DFT results

| crystal | case | functional | remark | change in apparent activation energy relative to the clean surface, both measured from the gas phase [eV] |
|---|---|---|---|---|
| the reaction BH3* → BH2* + H* on Mo(321) precovered with 1.8 acac per nm² | 1.67 nm² cell, acac: acetylacetonate | RPBE//rev-vdW-DF2 | the layer has a lower arrangement that the search missed; the clean surface's cell may differ in width | -0.11 |